crystal & symmetry & functional & result \\
\hline
tetragonal Sc$_{2}$PtSn & P4/mmm & r²SCAN & interband ε$_{2}$ at 3 eV 12; interband ε$_{2}$ at 5 eV 13 \\
orthorhombic WRhPt$_{4}$ & Pmmm & r²SCAN & interband ε$_{2}$ at 0.5 eV 91; interband ε$_{2}$ at 0.75 eV 72; interband ε$_{2}$ at 1 eV 66; interband ε$_{2}$ at 1.25 eV 56; interband ε$_{2}$ at 1.5 eV 48; interband ε$_{2}$ at 2 eV 41 \\
orthorhombic HfZr$_{2}$ & Cmcm & r²SCAN & interband ε$_{2}$ at 0.5 eV 29; interband ε$_{2}$ at 0.75 eV 52; interband ε$_{2}$ at 1 eV 42; interband ε$_{2}$ at 1.25 eV 34; interband ε$_{2}$ at 1.5 eV 35; interband ε$_{2}$ at 2 eV 29 \\
tetragonal SrNi$_{4}$Ga$_{8}$ & I4/mmm & r²SCAN & interband ε$_{2}$ at 3 eV 17; interband ε$_{2}$ at 5 eV 11 \\
hexagonal HfFe$_{6}$Ge$_{6}$ & P6/mmm & r²SCAN & interband ε$_{2}$ at 3 eV 18; interband ε$_{2}$ at 5 eV 13 \\
cubic VRh$_{2}$Cu & Fm$\bar{3}$m & r²SCAN & interband ε$_{2}$ at 3 eV 23; interband ε$_{2}$ at 5 eV 7.0 \\
tetragonal Sc$_{4}$CuAg$_{3}$ & P4/mmm & r²SCAN & interband ε$_{2}$ at 0.5 eV 76; interband ε$_{2}$ at 0.75 eV 22; interband ε$_{2}$ at 1 eV 8.8; interband ε$_{2}$ at 1.25 eV 7.8; interband ε$_{2}$ at 1.5 eV 7.0; interband ε$_{2}$ at 2 eV 6.3 \\
SrSbAs & P21/m & r2SCAN+rVV10 & interband ε$_{2}$ at 3 eV 7.8; interband ε$_{2}$ at 5 eV 8.8 \\
Hf2Si & Pnma & r²SCAN & interband ε$_{2}$ at 0.5 eV 45; interband ε$_{2}$ at 0.75 eV 37; interband ε$_{2}$ at 1 eV 36; interband ε$_{2}$ at 1.25 eV 31; interband ε$_{2}$ at 1.5 eV 30; interband ε$_{2}$ at 2 eV 22 \\
Ti2IrN & R-3m & r²SCAN & interband ε$_{2}$ at 0.5 eV 36; interband ε$_{2}$ at 0.75 eV 43; interband ε$_{2}$ at 1 eV 28; interband ε$_{2}$ at 1.25 eV 28; interband ε$_{2}$ at 1.5 eV 37; interband ε$_{2}$ at 2 eV 25 \\
tetragonal Ta$_{2}$WGa$_{2}$ & P4/mbm & r²SCAN & interband ε$_{2}$ at 0.5 eV 87; interband ε$_{2}$ at 0.75 eV 59; interband ε$_{2}$ at 1 eV 39; interband ε$_{2}$ at 1.25 eV 33; interband ε$_{2}$ at 1.5 eV 26; interband ε$_{2}$ at 2 eV 19 \\
tetragonal Ta$_{5}$Cr$_{4}$Ru & P4/mmm & r²SCAN & interband ε$_{2}$ at 0.5 eV 47; interband ε$_{2}$ at 0.75 eV 57; interband ε$_{2}$ at 1 eV 40; interband ε$_{2}$ at 1.25 eV 29; interband ε$_{2}$ at 1.5 eV 26; interband ε$_{2}$ at 2 eV 25 \\